First-principles data

hexagonal La3UO6Cl3 (space group P6_3/m, No. 176), for T = 600 K / DFT (r2SCAN) / frequency at which the normalised accumulated lattice thermal conductivity reaches 50%: 46 cm⁻¹ / frequency at which the normalised accumulated lattice thermal conductivity reaches 90%: 410 cm⁻¹
orthorhombic Mg3CdO4 (space group Pmn2_1, No. 31) / DFT (r2SCAN) / elastic modulus c44: 44.7 GPa / elastic modulus c55: 45.6 GPa / elastic modulus c66: 39.8 GPa
monoclinic ZrTiSe4 (space group P2/m, No. 10), hole-type charge carriers / HSE06 + SOC / Seebeck coefficient α for a doping density of 1e+18/cm³ at room temperature: 358 μV/K / Seebeck coefficient α for a doping density of 1e+19/cm³ at room temperature: 190 μV/K / Seebeck coefficient α for a doping density of 1e+20/cm³ at room temperature: 86 μV/K / Seebeck coefficient α for a doping density of 1e+21/cm³ at room temperature: 25 μV/K
5H-CaAlSi (space group P-6m2) / DFT (r2SCAN) / 1D u_rms(Ca) at 298 K: 0.102 Å / 1D u_rms(Al) at 298 K: 0.128 Å / 1D u_rms(Si) at 298 K: 0.097 Å